Simulation summary

At the r²SCAN level, MgNi₂Si (No. 62) shows an E_f of -0.42 eV/atom. At the r2SCAN+rVV10 level, Br₅CSm₃ (No. 2) shows an E_f of -1.83 eV/atom. At the r²SCAN level, LaNi₂Sr (No. 38) shows an E_f of -0.09 eV/atom. According to r2SCAN+U, F₁₂Mo₃Rb₂Tl (No. 12) has an E_f of -2.77 eV/atom.